Computed values

The reaction Mo(CO)6 → Mo(CO)5* + CO at a full inhibitor layer of trimethoxy(phenyl)silane (bound by SiPh(OMe)3 + H* → SiC8H11O2* + CH4O; 2.1 per nm²), less one molecule per cell, on amorphous SiO$_2$ film surface with an areal OH density of 4.1/nm² (in-plane cell area 1.45 nm², pressure of the gas 10 Pa) was studied in transition-state theory on ωB97M-V//r2SCAN+rVV10 (remark: not checked against measurements; one patch of a glass that a learned potential made; the reference layer relaxed to a lower form; the slab has a lower form; with estimated vibrations), where its base-10 logarithm of the per-site net rate in s⁻¹ at 150 °C, assuming no competing reactions equals -6.9, its base-10 logarithm of the per-site net rate in s⁻¹ at 250 °C, assuming no competing reactions equals -5.6 and its base-10 logarithm of the per-site net rate in s⁻¹ at 350 °C, assuming no competing reactions equals -4.8.